Compound; Symmetry; System; Method; Remark; Calculated band gap [eV]; expt.
Si5GeN8; Pm, #6; -; PW91; -; 4.0; -
As4S4TeSe; Imm2, #44; -1.5% uniaxial strain along [100]; HSE06@PBE; -; 2.2; -
WMo3S8; Pmm2, #25; -; rev-vdW-DF2; -; 0.8; -
Sr3GeSe; P3m1, #156; -; HSE06@PBE; -; 1.0; -
SiGe5N8; R-3m, #166; -; HSE06@PBE; -; 3.4; -
SnCd3Se2Te2; P4mm, #99; -; DFT-PBE; -; 0.0; -
Sc2InN3; P-3m1, #164; -; DFT-PBEsol; -; 0.9; -
InAl3P2As2; Pmm2, #25; +1.5% biaxial strain in the (010) plane; PBE0@PBE; -; 2.5; -
InGaAlSb3; Imm2, #44; -; B3LYP; -; 1.2; -
TiN; P63/mmc; +2% uniaxial strain along [11-20]; BLYP; -; 0.0; unstrained TiN (rock-salt (B1), Fm-3m): band gap 0 eV (a metal, no gap)
Ga3Sb2N; -; isolated sheet; HSE03; doubtful: the step to a band edge, which was taken from another method's bands, may not hold here; 0.0; -
KNaF2; R-3m, #166; +6.75% shear strain between [11-20] and [0001]; HSE06@PBE; -; 8.3; -
MgSn5O6; Pm; at 2.5 GPa; PBE+D3(BJ); -; 0.7; -
HfNb2; Fd-3m, #227; -; DFT (LDA); -; 0.0; -
Pb2SnTiO6; P4/mmm, #123; -; DFT-PBEsol; -; 1.8; -
Ba2H3NO6; P-62m; on the lattice of Sr2H3NO6; GW (G₀W₀@PBE); -; 5.2; -
Sb2FeAlO6; C2/m; -; WC; -; 0.0; -
SnGeSTe; Cm, #8; -3% uniaxial strain along [010]; PBE0@PBE; -; 1.1; -
cubic caesium antimonide; -; +1.2% uniaxial strain along [110]; HSE06@PBE; -; 1.5; unstrained Cs3Sb (DO3, Fm-3m): band gap 1.6 eV
CdHg5Te6; C2, #5; -; HSE06@PBE; -; 1.0; -
rutile hafnia; -; -; DFT-PBEsol; -; 3.8; HfO2 (monoclinic, P21/c): band gap 5.7 eV
Ga2TeSe; -; isolated sheet, +4.5% uniaxial strain along a shortest lattice vector; DFT-PBE; -; 1.1; -
LiAgH2O2; Pma2, #28; at 6 GPa; r²SCAN+D3(BJ); -; 1.5; -
Rb4HgP2; R-3m, #166; on the lattice of K4HgP2; PBE0@PBE; -; 2.3; -